Calculated properties

The reaction [C4H7O2]* + Ru(tmm)(CO)3 → [C4H7O2]Ru(tmm)(CO)2* + CO (Ru(tmm)(CO)3 = tricarbonyl(trimethylenemethane)ruthenium) at a full inhibitor layer of butanoic acid (bound by nPrCOOH + OH* → C4H7O2* + H2O; 3.4 per nm²), less one molecule per cell, on non-crystalline SiO2 with 4.1 surface OH groups per square nanometer (lateral cell area: 1.45 nm²) was studied in HSE06-D3(BJ)//r2SCAN+rVV10 (remark: not checked against measurements; an unconfirmed saddle; one patch of a glass that a learned potential made; the slab has a lower form), where its transition-state energy (relative to the separated reactants) equals 1.10 eV and its activation barrier (from the adsorbed state) equals 1.72 eV.
Within HSE06-D3(BJ)//r2SCAN+rVV10, the reaction O-[C4H12NSi]* + HfCl4 → O-HfCl3* + [C4H12NSi]Cl at a full inhibitor layer of bis(dimethylamino)dimethylsilane (bound by SiMe2(NMe2)2 + H* → SiC4H12N* + C2H7N; 1.7 per nm²), less one molecule per cell, on amorphous HfO2 with 6.7 OH per nm² (1.19 nm² cell) (remark: not checked against measurements; from a constrained structure, not a true saddle; one patch of a glass that a learned potential made; other bonds change too) is found to have a transition-state energy (relative to the separated reactants) of -0.41 eV and an activation barrier (from the adsorbed state) of 2.04 eV.
The reaction MoO2(acac)2 → C10H13MoO6* + H* (by C-H scission; MoO2(acac)2 = bis(acetylacetonato)dioxomolybdenum) at a full inhibitor layer of aniline (bound by aniline → C6H6N* + ½ H2; 2.6 per nm²) on pristine Mo(110) (lateral cell area: 1.54 nm²) was studied in r2SCAN+rVV10 (remark: not checked against measurements), where its transition-state energy (relative to the separated reactants) equals 0.37 eV, its activation barrier (from the adsorbed state) equals 1.55 eV and its shift of the transition-state energy by the inhibitor (inhibited less uninhibited surface, each at its best site) equals 6.90 eV.
The reaction Ru(EtCp)2 → C14H17Ru* + H* (by C-H scission, on the surface's metal atoms; Ru(EtCp)2 = bis(ethylcyclopentadienyl)ruthenium) at a full inhibitor layer of butanal (bound by butanal → C4H7O* + ½ H2; 5.6 per nm²) on TiN(100) (clean surface) (lateral cell area: 1.78 nm²) was studied in rev-vdW-DF2//r2SCAN+rVV10 (remark: not checked against measurements; a higher saddle may lie on the way; an unconfirmed saddle), where its transition-state energy (relative to the separated reactants) equals 2.71 eV, its activation barrier (from the adsorbed state) equals 3.39 eV and its shift of the transition-state energy by the inhibitor (inhibited less uninhibited surface, each at its best site) equals 2.23 eV.
Within optB88-vdW//r2SCAN+rVV10, the reaction MoOF4 → MoF4* + O* at a full inhibitor layer of butanethiol (bound by BuSH → C4H9* + S* + ½ H2; 2.7 per nm²) on pristine W(110) (lateral cell area: 1.48 nm²) (remark: not checked against measurements; an unconfirmed saddle; the inhibitors move aside, over an unknown barrier) is found to have a transition-state energy (relative to the separated reactants) of -1.95 eV, an activation barrier (from the adsorbed state) of 0.67 eV and a shift of the transition-state energy by the inhibitor (inhibited less uninhibited surface, each at its best site) of 1.69 eV.
The reaction Ti(NMe2)4 → C8H23N4Ti* + H* (by C-H scission; Ti(NMe2)4 = tetrakis(dimethylamido)titanium) at a full inhibitor layer of (dimethylamino)trimethylsilane (bound by SiMe3(NMe2) → SiC5H14N* + ½ H2; 1.9 per nm²) on pristine Ru(0001) (lateral cell area: 1.57 nm²) was studied in optB88-vdW//r2SCAN+rVV10 (remark: not checked against measurements; the inhibitors move aside, over an unknown barrier), where its transition-state energy (relative to the separated reactants) equals 0.62 eV, its activation barrier (from the adsorbed state) equals 1.46 eV, its shift of the transition-state energy by the inhibitor (inhibited less uninhibited surface, each at its best site) equals 3.15 eV and its reaction energy (from the separated reactants to the adsorbed products) equals 0.07 eV.
The reaction N-H* + HfCl4 → N-HfCl3* + HCl at a full inhibitor layer of CF3COOH (bound by CF3COOH + NH2* → C2O2F3* + NH3; 3.4 per nm²) on amorphous Si3N4 with 4.3 NH2 and 4.3 NH per nm² (1.16 nm² cell) was studied in rev-vdW-DF2//r2SCAN+rVV10 (remark: not checked against measurements; from a constrained structure, not a true saddle; its edge-sharing tetrahedra may be unusually reactive; one patch of a glass that a learned potential made; the slab has a lower form), where its transition-state energy (relative to the separated reactants) equals 0.64 eV, its activation barrier (from the adsorbed state) equals 1.32 eV and its shift of the transition-state energy by the inhibitor (inhibited less uninhibited surface, each at its best site) equals 1.71 eV.
Within HSE06-D3(BJ)//r2SCAN+rVV10, the reaction MoCl5 → MoCl4* + Cl* at a full inhibitor layer of hexanethiol (bound by HexSH + OH* → C6H13S* + H2O; 4.5 per nm²), less one molecule per cell, on amorphous Al2O3 with 7.2 OH per nm² (1.11 nm² cell) (remark: not checked against measurements; one patch of a glass that a learned potential made; the slab has a lower form; the top may be a constrained point on the way into the layer) is found to have a transition-state energy (relative to the separated reactants) of -0.19 eV, an activation barrier (from the adsorbed state) of 0.72 eV and a shift of the transition-state energy by the inhibitor (inhibited less uninhibited surface, each at its best site) of 1.77 eV.
The reaction Si-C + H2 → Si-H + H-C of one molecule with one Si-C bond in bridged organosilica glass (SiCOH) with 25% CH2 and 75% O bridges (simulated as Si32C16O48H32) (3 typical bonds, averaged) was studied in r2SCAN on r2SCAN+rVV10 geometries (remark: barely checked against measurements; the glass is a bond-switching model; probably about 0.2 eV too low, to judge by coupled cluster on molecules), where its transition-state energy (relative to the free gas and the empty glass) equals 3.05 eV and its activation barrier (from the molecule's lowest state beside the bond) equals 3.05 eV.
Within r2SCAN+rVV10, the reaction Ru(EtCp)2 → Ru(EtCp)* + EtCp* (Ru(EtCp)2 = bis(ethylcyclopentadienyl)ruthenium) at a full inhibitor layer of trichloro(propyl)silane (bound by Si(nPr)Cl3 → SiC3H7Cl2* + Cl*; 2.0 per nm²), less one molecule per cell, on pristine Cu(111) (lateral cell area: 1.48 nm²) (remark: not checked against measurements; an unconfirmed saddle; the inhibitors move aside, over an unknown barrier) is found to have a transition-state energy (relative to the separated reactants) of -0.03 eV, an activation barrier (from the adsorbed state) of 1.24 eV and a shift of the transition-state energy by the inhibitor (inhibited less uninhibited surface, each at its best site) of 0.10 eV.